{"compound": "clean InP(110)", "system": "neutral Cd atom on In's site, 1.47 nm² cell", "method": "r2SCAN+rVV10", "Bader charge of the Cd atom (in the top atomic layer) [e]": 0.58, "Bader charge of the Cd atom (in the second atomic layer) [e]": 0.60, "Bader charge of the Cd atom (in the third atomic layer) [e]": 0.62, "Bader charge of the Cd atom (in the fourth atomic layer) [e]": 0.63, "Bader charge of the Cd atom (in the sixth atomic layer) [e]": 0.63}